Calculated properties

With a thermal average over PBEsol's bands (fitted to HSE06's), we obtain for ZnCsP (#194) an electrons' conductivity mass of 0.39 mₑ.

Calculations on HfBaN2 (#129) with a thermal average over PBEsol's bands (fitted to HSE06's) yield an electrons' conductivity mass of 0.30 mₑ.